DFT results

We ran RPBE ΔSCF on r²SCAN+rVV10 geometries on a surface Pt atom (bonded to 9 Pt, and to O of the adsorbate; level with the adsorbate-free surface's top heavy atom; one of 6 alike) beside reacted O3 (split into O2 (on Pt) and O (on Pt)) on bare Pt(111) (coverage 0.94 per nm²) (remark: other products may be lower) and found that its core-level Pt 4f7/2 binding energy (from the Fermi level, calibrated to one measured line) is 71.14 eV and its core-level Pt 4f7/2 binding-energy shift (relative to the substrate's own line) is 0.08 eV.